Q: What does DFT-r2SCAN give for Nb$_{3}$La$_{2}$C$_{5}$ [Pmmn]?
A: The magnetic moment per atom is 0.00 Bohr magnetons per atom.

Q: What does DFT-HSE06 give for NaB$_{3}$CN$_{2}$ [Cmcm]?
A: The magnetic moment per atom is 0.00 Bohr magnetons per atom.

Q: What does DFT-r2SCAN give for AuPdMo$_{4}$ [P2/m]?
A: The magnetic moment per atom is 0.00 Bohr magnetons per atom.

Q: What does DFT-r2SCAN give for Ga$_{2}$Pt$_{4}$Cr [P$\bar{1}$]?
A: The magnetic moment per atom is 0.00 Bohr magnetons per atom.

Task: estimate the DFT-r2SCAN result for In$_{2}$SiO$_{5}$ [Pnnm].
Answer: magnetic moment per atom 0.00 Bohr magnetons per atom

Task: estimate the r2SCAN+rVV10 result for Ti$_{2}$CaN$_{3}$ [P$\bar{3}$m1].
Answer: magnetic moment per atom 0.00 Bohr magnetons per atom

Q: What does DFT-r2SCAN give for RuCoP$_{2}$ [P6$_{3}$/mmc]?
A: The magnetic moment per atom is 0.00 Bohr magnetons per atom.

Q: What does r2SCAN+rVV10 give for InPb$_{2}$Te$_{2}$Br [Cmcm]?
A: The magnetic moment per atom is 0.00 Bohr magnetons per atom.

Task: estimate the DFT-r2SCAN result for monoclinic Ta$_{6}$S.
Answer: magnetic moment per atom 0.00 Bohr magnetons per atom

Q: What does DFT-r2SCAN give for TlBaI3 [Cmcm]?
A: The magnetic moment per atom is 0.00 Bohr magnetons per atom.

Task: estimate the DFT-r2SCAN result for Na$_{2}$GeHTe$_{3}$O$_{12}$F [Cm].
Answer: magnetic moment per atom 0.00 Bohr magnetons per atom

Task: estimate the r2SCAN+rVV10 result for Cd2SiS4 [I-42m].
Answer: magnetic moment per atom 0.00 Bohr magnetons per atom